Computed values

1. layered hexagonal (held flat) GaN with Be on 2.08% of the cation sites and O on 2.08% of the anion sites, stress-free, one quasi-random Ga47BeN47O cell: r²SCAN+rVV10 mean net Bader charge of Ga 1.71 e, mean net Bader charge of Be 1.75 e, mean net Bader charge of N -1.71 e, mean net Bader charge of O -1.47 e